[r2SCAN+rVV10] bare ruthenium(0001), reaction Hf(NMe2)4 → C8H23HfN4* + H* (by C-H scission; Hf(NMe2)4 = tetrakis(dimethylamido)hafnium) at a full inhibitor layer of butylamine (bound by BuNH2 → C4H10N* + ½ H2; 2.5 per nm²), A = 1.57 nm² per cell: TS bond length of the reacting C–H pair = 1.62 Å, TS bond length of the reacting H–Ru pair = 1.64 Å, TS bond length of the reacting C–Ru pair = 2.33 Å
[LAK on r2SCAN geometries] non-crystalline In-Zn oxide of metal composition In:Zn = 1:3, Zn atom (bonded to 4 O; 3.45 Å from the defect) at an O vacancy (charge 0; the missing O was bonded to 2 In and 2 Zn; nearest metals In at 1.7 Å, Zn at 2.3 Å, In at 2.5 Å, Zn at 2.6 Å and Zn at 3.1 Å) (remark: such values missed their lab check; a learned potential made the glass; it may ionize in a larger cell; includes a lasting rearrangement of the glass; the sign means little, as η is near 1): nuclear quadrupole coupling constant C_Q of ⁶⁷Zn = 17.5 MHz
[CCSD(T)//PBE0-D3(BJ)] gas-phase reaction WFCl5 → WFCl4 + Cl: BDE_298 = 207.5 kJ mol⁻¹
[DFT-PBEsol] bcc Ta Σ57 (774)[1-10] symmetric tilt grain boundary (remark: not checked against measurements): separation energy = 4.37 J m⁻²
[RPBE] a single Cu adatom on one layer of pseudomorphic Ir on Cu(111) (remark: the same calculation in r2SCAN+rVV10 missed its lab check on metal adatoms; probably depends on the cell's size; the added element's arrangement is assumed): Ead, free-atom reference (negative for exothermic adsorption) = -2.550 eV
[LAK on r2SCAN geometries] amorphous InGaZnO4 (cooled at 3 K/ps), O atom (bonded to 2 In, 1 Ga and 1 Zn at 2.04 to 2.19 Å), defect-free, quenched sample 5 (remark: such values missed their lab check; a learned potential made the glass; the sign means little, as η is near 1): C_Q (e²qQ/h) of ¹⁷O = 2.50 MHz
[rev-vdW-DF2//r2SCAN+rVV10] amorphous SiO2 film surface with an areal OH density of 4.1/nm², reaction O-H* + Ru(EtCp)2 → O-Ru(EtCp)* + EtCpH (Ru(EtCp)2 = bis(ethylcyclopentadienyl)ruthenium) at a full inhibitor layer of butyl(dimethylamino)dimethylsilane (bound by SiMe2(nBu)(NMe2) + H* → SiC6H15* + C2H7N; 2.1 per nm²), less one molecule per cell,, A = 1.45 nm² per cell (remark: not checked against measurements; an unconfirmed saddle; one patch of a glass that a learned potential made; the slab has a lower form): apparent activation energy relative to the separated reactants = 0.98 eV, reaction barrier from the adsorbed state = 1.98 eV
[ωB97M-V/SMD//B3LYP-D4] oxidation of the Si–Ge bond in Si(OSiH3)(GeH3)2-GeH3 (a cluster model of native-oxide-covered SiGe) by aqueous peracetic acid, +3 explicit H2O, 1 M etchant, 1-step oxidation (remark: this method missed its lab check): electronic energy of the reactant complex relative to the isolated reactants = -39.5 kJ mol⁻¹, electronic energy of the transition state relative to the separated reactants (Si-O forms, Ge-O forms, Si-Ge breaks, O-O breaks and H transfer) = 37.5 kJ/mol, E_elec(PC) rel. to isolated reactants = -498.2 kJ mol⁻¹
[HSE06 ΔSCF on r2SCAN+rVV10 geometries] hydroxylated (0001)-oriented α-Al2O3 slab with 5.1 singly coordinated and 5.1 bridging OH groups per nm² (remark: its calibration, in a metal, may not carry over): interior Al 2p3/2 BE (depth ≈ 6 Å, vs. E_vac, one-point calibration to experiment) = 79.76 eV
[optB88-vdW//rev-vdW-DF2] surface reaction Al(CH3CH(CH2)CH3)2I(ads) → Al(CH3CH(CH2)CH3)2(ads) + I(ads) on Al3Ti(110) with Al termination (remark: the same calculation in rev-vdW-DF2 missed its lab check; no saddle, as the path falls straight to the products; further bonds break past the saddle; the top lies below the separated reactants or products): proposed-path barrier height above the adsorbed initial state = -0.08 eV, highest energy on the proposed pathway, relative to the vapor-phase reactant = -1.57 eV
[PBE0-D3(BJ)//ωB97X-D3(BJ)] gas-phase oxidative addition RhCp + Si2H6 → Rh(SiH3)2Cp (remark: the same calculation in ωB97M-V missed its lab check on transition metals' reaction enthalpies): H(products) − H(reactants) at 298 K = -212.0 kJ mol⁻¹
[DFT-r2SCAN] tetragonal Ru2Al3 in #139, Cl in an interstitial position (Cl_i), most stable position, Cl coordination: 2 Al + 4 Ru: shortest chlorine-aluminum distance = 2.17 Å, shortest chlorine-ruthenium distance = 2.27 Å, distance between the Cl atom and the closest Al site of the perfect lattice = 1.54 Å
[HSE06 on r2SCAN geometries] non-crystalline In-Zn oxide of metal composition In:Zn = 2:1, In atom (bonded to 6 O; 2.60 Å from the defect) at interstitial H (charge +1; as a hydroxyl; nearest metals In at 2.6 Å, In at 2.6 Å, Zn at 2.7 Å, Zn at 2.8 Å and Zn at 3.0 Å) (remark: such values missed their lab check, which had only other elements; a learned potential made the glass; includes a lasting rearrangement of the glass): C_Q (e²qQ/h) of ¹¹⁵In = 245 MHz
[r2SCAN+rVV10 on rescaled PBEsol geometries] MoSi2, (2 2 -1)-oriented surface, C11b structure, unreconstructed, vicinal to (110), third lowest-energy edge termination in PBEsol at midway chemical potentials, whose least coordinated atom is Mo with 5 neighbours, with 1 fewer Si atom per period than the crystal and its terraces would have (remark: not checked against measurements; run without spin, though a magnetic state lies lower): surface energy per unit area (chemical potentials midway between the pure elements' limits) = 2.86 J m⁻²
[HSE06 on r2SCAN geometries] amorphous 2:1:2 indium-gallium-zinc oxide, In atom (neighbours O at 2.08, 2.13, 2.13, 2.17, 2.34 and 2.50 Å; nearest metal Ga at 2.88 Å; 5.6 Å from the defect) at an O vacancy (charge +1; the missing O was bonded to 1 In, 1 Ga and 1 Zn; nearest metals In at 2.1 Å, Zn at 2.2 Å, Ga at 2.5 Å, Zn at 3.4 Å and Zn at 3.5 Å) (remark: not checked against measurements; a learned potential made the glass; it may ionize in a larger cell; this method's Ga and In couplings were 30 to 70% too small in two measured radicals; the isotropic part lacks core polarization; this form is never the stable one in HSE06): a_iso(¹¹⁵In) = 94.0 MHz, principal hyperfine parameter Aii of ¹¹⁵In (smallest in magnitude) = 91.0 MHz, ¹¹⁵In hyperfine interaction along the principal axis of second-strongest coupling = 91.0 MHz, A_max(¹¹⁵In) (hyperfine principal value of largest magnitude) = 99.0 MHz
[ωB97M-V//ωB97X-D3(BJ)] gaseous SiMe2Et, name: ethyldimethylsilicon: Si 3p character of the vertically ionized orbital = 66 %, H 1s character of the vertically ionized orbital = 11 %, Si 3s character of the vertically ionized orbital = 11 %, C 2p character of the vertically ionized orbital = 8 %, root-mean-square (RMS) radius of the orbital from which the electron is removed in vertical ionization = 1.7 Å
[DFT-r2SCAN] hexagonal SiC in #186, Ni_Si at the C-core 30° Shockley partial in the basal plane, 4H polytype, Burgers vector 1/3⟨1-100⟩, line along ⟨11-20⟩, glide plane (0001), core structure: glide set, with its core atoms paired along the line, one defect per 12.3 Å of line: shortest bond length of Ni at the dislocation core in the -1 charge state = 1.97 Å, Loewdin partial charge of the nickel atom at the dislocation core, for overall defect charge -1 = 0.96 e, local magnetic moment of Ni at the dislocation core, charge state -1 (Hirshfeld partitioning) = 0.68 μ_B, distance from the dislocation core center to the most stable site, q = -1 = 1.5 Å, excess Voronoi volume of its most stable site in the clean dislocation core, for charge state -1 = 11.6 %
[ωB97M-V//ωB97X-D3(BJ)] reaction TaHCl3⁺(g) → TaCl3⁺(g) + H(g) (remark: not checked against measurements): dissociation energy D_0 = 3.04 eV
[r2SCAN+rVV10] anatase polymorph of TiO2 with 1 O-site vacancy and substitution of 2 Ti by Lu per 8 formula units, minimum-energy configuration among those examined, symmetry P1, at zero applied stress (remark: not checked against measurements; the anatase cell is probably only metastable; the anatase cell is partly reconstructed): smallest of the lattice parameters a, b and c = 3.528 Å, second-largest lattice parameter = 3.709 Å, maximum cell edge length, max(a, b, c) = 10.522 Å, cell volume per formula unit = 34.28 Å³, max. displacement from ideal site = 1.59 Å
[r2SCAN (VASP)] cubic InP in #216, C substituting for In at the (111) coherent twin boundary, rotation twin, q = +1, ΔE = E(defect at twin) − E(defect in bulk on the polar fault's lower-energy side) (remark: not checked against measurements; uncertain by about 0.005 eV from the potential step across the fault): segregation energy E_seg (negative if favourable) in locally hexagonal stacking, 1.3 Å from the fault centre on the anion-face side = 0.053 eV, E_seg (cubic stacking, 2.1 Å from the fault midplane toward the cation face) = -0.034 eV, E_site (cubic stacking, 4.7 Å from the fault midplane toward the anion face) = 0.032 eV, E_seg (cubic stacking, 5.6 Å from the fault midplane toward the cation face) = -0.002 eV
[DFT-r2SCAN] amorphous 1:2:1 indium-gallium-zinc oxide, Zn atom (bonded to 3 O; to 4 O without the defect; 1.56 Å from the defect) at an O vacancy (charge 0; the missing O was bonded to 1 Ga and 3 Zn; nearest metals Zn at 1.5 Å, Zn at 1.6 Å, Zn at 1.6 Å, Ga at 2.7 Å and In at 3.5 Å) (remark: not checked against measurements; a learned potential made the glass; with the core hole its sign may differ): Zn 1s BE shift (initial state only) vs. mean Zn BE of the defect-free film = 0.32 eV, Zn 1s binding energy shift in the initial-state approximation, relative to the same atom without the defect = 0.54 eV
[r2SCAN on r2SCAN+rVV10 geometries] isolated slab of 2 cation layers cleaved from bulk rutile TiO2 (P42/mnm) along the (110) plane, nothing adsorbed on either face (remark: not checked against measurements; these methods wrongly put other TiO2 phases below rutile): total energy minus that of the bulk rutile (P42/mnm) phase = 300.0 meV per cation
[r2SCAN + T-matrix and Boltzmann transport] wurtzite ZnO, Fe replacing Zn (Fe_Zn), orientation-averaged, defect charge +1, spin moment 5 μB, concentration 1·10²⁰ cm⁻³, neglecting scattering by free electrons and holes (remark: this method missed its lab check on dopants that give free carriers; the defect's scattering is probably a little low; leaves out scattering by the defect's spin or reorientation): phonon thermal conductivity at 300 K with mean free paths limited to 20 nm by boundary scattering = 10.4 W m-1 K-1, phonon thermal conductivity at 300 K with mean free paths limited to 100 nm by boundary scattering = 20.5 W m-1 K-1, phonon thermal conductivity at 300 K with mean free paths limited to 1000 nm by boundary scattering = 33.6 W m-1 K-1
[DFT-PBEsol] ferroelectric orthorhombic HfO2, Sn in an interstitial position (Sn_i), at the global minimum of its migration energy profile (remark: a rival form or path lies close; not checked against measurements): lowest eigenvalue of the elastic dipole tensor in charge state 0 (positive for lattice expansion) = 34.9 eV, intermediate eigenvalue of the elastic dipole tensor in charge state 0 (positive for lattice expansion) = 37.8 eV, largest principal value of the elastic dipole tensor in charge state 0 (positive for lattice expansion) = 42.0 eV
[rev-vdW-DF2] splitting of surface-bound CH3Cl into surface-bound CH3 and one chlorine adatom on the nickel/silicon-terminated (010) face of NiSi (b the shortest axis, c the longest) (remark: not checked against measurements): ΔEr (each adsorbed species calculated separately) = -2.03 eV
[DFT-HSE06] monoclinic (P21/c) Hf0.5Zr0.5O2 with Gd on 12.5% and Ge on 6.25% of cation sites and compensating vacancies on 3.12% of O sites, relaxed lattice parameters and positions (zero stress), one Hf13Zr13Gd4Ge2O62 SQS, no configurational averaging (remark: not checked against measurements; the cell is held, and may deform if free): ε∞ (mean) = 4.25
[PBE0-D3(BJ)//ωB97X-D3(BJ)] gaseous ZnMe2(PH3), name: dimethyl(phosphine)zinc (remark: not checked against measurements): vertical IE = 8.76 eV, ionization energy (adiabatic) = 7.82 eV
[binary-encounter-Bethe (BEB) theory on Hartree-Fock orbitals with an ωB97M-V threshold] gaseous AuBr2, name: gold dibromide (remark: not checked against measurements; Hartree-Fock's electronic state may differ from DFT's): 70 eV total electron ionisation (EI) cross-section = 12.3 Å², 100 eV total electron ionisation (EI) cross-section = 11.9 Å², 200 eV total electron ionisation (EI) cross-section = 9.34 Å², 500 eV total electron ionisation (EI) cross-section = 5.48 Å², 1000 eV total electron ionisation (EI) cross-section = 3.32 Å²
[r2SCAN-D4/SMD//B3LYP-D4] ethylenediamine-mediated aqueous Si–N bond hydrolysis in the Si(NH2)2F-NHSiH3 cluster model of SiN_x, microsolvated by 3 extra waters, 1 mol/L etchant, associative route, not the most favorable path found (remark: this method missed its lab check; ωB97M-V's Si-N barriers are far below those from measured etch rates): overall free-energy barrier ΔG‡ (25 °C, largest climb from the reactants or any earlier minimum) = 57.9 kJ mol⁻¹
[rev-vdW-DF2] SiH3SiHSiH3 adsorbed on Si-terminated CoSi2(111) precovered with 16.1 Si per nm², 1.12 nm² cell: shortest bond from adsorbate Si to surface Si = 2.36 Å, largest Si-H bond length inside the adsorbate = 1.50 Å, silicon–silicon bond length in the adsorbate = 2.35 Å
[ωB97M-V/SMD//B3LYP-D4 with 12 explicit outer waters and a learned potential's vibrations] aqueous conversion of [ReO3(HO2)(H2O2)(H2O)] (octahedral, singlet, ligand bound by 1 O and 1 OH, protonated at O ×2 and coordinated O) to [ReO2(HO2)(O2)(H2O)] (octahedral, singlet, ligand bound by 3 O, protonated at O), balanced by liquid water; ligand, in any protonation state: peroxide (remark: not checked against measurements; unsure by about 10 kJ/mol): standard ΔG at 25 °C = 30.0 kJ mol⁻¹
[DFT-r2SCAN] non-crystalline In-Zn oxide of metal composition In:Zn = 1:1, H atom (neighbours Zn at 1.71 Å (which has 3 O), Zn at 1.74 Å (4 O), In at 2.35 Å (3 O); nearest O at 2.82 and 2.83 Å) at an O vacancy holding one H (charge -1; as H on metal; the missing O was bonded to 1 In and 3 Zn; nearest metals Zn at 1.8 Å, Zn at 2.1 Å, In at 2.2 Å, Zn at 2.4 Å and Zn at 3.3 Å) (remark: such values missed their lab check, which had only other elements; a learned potential made the glass; it may ionize in a larger cell; metals trap two of the electrons, and in HSE06 such forms are almost never as stable as charge +1): ²H C_Q = 0.044 MHz, quadrupolar asymmetry = 0.77